DFT results

mBEEF gives TaMoRu2Ni2Si6 (Cm) (remark: doubtful: it includes the strain energy of another functional's geometry) a ΔE$_{mix}$ vs. R3m TaRuNiSi$_3$ and R3m MoRuNiSi$_3$ of 2.605 meV per atom.